Simulation summary

Fm-3m Al(100)/Fm-3m PbSe(100) was studied in r2SCAN+rVV10 (remark: this method failed a lab check: work of separation), where its work of separation equals 0.69 J/m².